Simulation summary

Crystal, Space group, Theory, Density [g cm⁻³], Signed distance to the hull of all other phases (positive above) [meV atom⁻¹], Cohesive energy E_c [eV atom⁻¹], Electronic density of states at the Fermi level N(E_F) [per eV per atom]
Ti2V4C5, C2/m, r2SCAN meta-GGA, 5.37, -15, 6.79, 0.27